Simulation summary

Pb5S3Te2 (C2/m) | PBEsol | theoretical energy band gap: 0.34 eV
Ge3P4 (P-43m) | MACE-MPA-0 (machine-learned potential) | formation energy from the elements: 0.04 eV atom⁻¹